First-principles data

At the HSE06+D3 level, an ultrathin sheet of Te2Se (bilayer, parallel stacking, Te over Se) (remark: doubtful) shows an ionisation energy of 5.88 eV.
According to LDA, an ultrathin sheet of LaFI2 (180°-twisted bilayer, I-on-F stacking) has an ionisation energy of 6.68 eV.
According to HSE06+D3, a sheet of PbZnSeTe (remark: doubtful) has an ionisation energy of 6.16 eV.
According to HSE06+D3, an ultrathin sheet of boron monoselenide (BSe) has an ionisation energy of 6.16 eV.
At the rev-vdW-DF2 level, a sheet of PbAt2 shows an ionisation energy of 6.04 eV.
According to HSE12s, an ultrathin sheet of SrH2S2 (bilayer, parallel stacking, H over Sr) has an ionisation energy of 6.01 eV.
According to LDA, an ultrathin sheet of CaTlSCl (bilayer, parallel stacking, Tl over Ca) (remark: doubtful) has an ionisation energy of 7.11 eV.
At the PBE0@PBE level, an ultrathin sheet of HfSSe (bilayer, parallel stacking, Se over S) (remark: doubtful) shows an ionisation energy of 6.57 eV.
According to r²SCAN+D3(BJ), an ultrathin sheet of nickel(IV) oxide (NiO2) (bilayer, parallel stacking, O above subsurface O) has an ionisation energy of 8.54 eV.
At the HSE06 level, an ultrathin sheet of Mn2Ga2Se5 (bilayer, parallel stacking, Se above subsurface Se) shows an ionisation energy of 4.53 eV.
According to TASK, an ultrathin sheet of Sb2S2Te (bilayer, parallel stacking, S over Sb) has an ionisation energy of 5.97 eV.
According to HSE12, a sheet of GaTeSiAs (two layers, turned 180°, Te over Si) (remark: doubtful) has an ionisation energy of 5.98 eV.
According to LDA, an ultrathin sheet of Pb2Bi2S5 has an ionisation energy of 6.38 eV.
At the r2SCAN level, an ultrathin sheet of ZrSeHI (remark: doubtful) shows an ionisation energy of 4.69 eV.
According to HSE06+D3(BJ), an ultrathin sheet of SnHgSe2 (180°-twisted bilayer, Se-on-Sn stacking) (remark: doubtful) has an ionisation energy of 4.34 eV.
At the LDA level, an ultrathin sheet of chromium thiochloride (CrSCl) (bilayer, parallel stacking, Cl over Cr) (remark: doubtful) shows an ionisation energy of 6.33 eV.
At the MS0 level, a sheet of Po2Bi2S (two layers, parallel, Po over S) shows an ionisation energy of 4.76 eV.
According to MS2, an ultrathin sheet of GeSb2Se4 (remark: doubtful) has an ionisation energy of 5.66 eV.
At the r2SCAN level, an ultrathin sheet of VSe2H (bilayer, parallel stacking, Se over Se) shows an ionisation energy of 5.88 eV.
According to r²SCAN+D3(BJ), an ultrathin sheet of silicon monophosphide (SiP) has an ionisation energy of 6.18 eV.
At the MVS level, an ultrathin sheet of gallium monoselenide (GaSe) shows an ionisation energy of 6.33 eV.
According to HSE06@PBE, an ultrathin sheet of In2SeS (remark: doubtful) has an ionisation energy of 6.50 eV.
According to PBEsol+D3(BJ), an ultrathin sheet of Ga2TeSe (double layer, 180° relative rotation, Se facing a hollow of the other layer) (remark: doubtful) has an ionisation energy of 4.77 eV.
At the HSE12s level, an ultrathin sheet of zinc tin trioxide (ZnSnO3) (bilayer, parallel stacking, O above subsurface O) (remark: doubtful) shows an ionisation energy of 6.43 eV.